Computed values

With MACE-MPA-0+D3(BJ) (machine-learned potential), we obtain for an aluminum-on-germanium substitution in scheelite-type HfGeO4 (substitution level 1/4) a ΔE_sub of -1.6 eV. With rev-vdW-DF2, we obtain for Mg substituting for Si (next to 3 C) in Si3C [R3m] (1 in 21) (remark: doubtful: it includes the strain energy of another functional's geometry) a ΔE_sub of -0.9 eV. With LDA, we obtain for a bromine-on-selenium substitution in Mo2S2SeTe [P3m1] (substitution level 1/4) (remark: doubtful: it includes the strain energy of another functional's geometry) a ΔE_sub of 0.9 eV. Calculations on a tin-on-arsenic substitution in marcasite-type RuAs2 [Pnnm] (substitution level 1/16) with PBE (remark: doubtful: it includes the strain energy of another functional's geometry) yield a ΔE_sub of 1.1 eV. With PET-OMat-S (machine-learned potential), we obtain for an arsenic-on-selenium substitution (next to 2 Hf and 1 Sn) in HfSnSe4 [P2/m] (substitution level 1/16) (remark: doubtful: it includes the strain energy of another functional's geometry) a ΔE_sub of 1.7 eV. With r2SCAN, we obtain for a germanium-on-gallium substitution (next to 2 As and 2 P) in Ga4P3As [Amm2] (substitution level 1/16) a ΔE_sub of 1.9 eV. With LDA, we obtain for As substituting for Se (site 1 of 2) in In3GaSe2S2 [P3m1] (1 in 8) a ΔE_sub of 1.8 eV. Calculations on an iron-on-platinum substitution (site 2 of 3) in Pt3PdSi4 [Pm] (substitution level 1/12) with r2SCAN (remark: doubtful: it includes the strain energy of another functional's geometry) yield a ΔE_sub of 0.7 eV.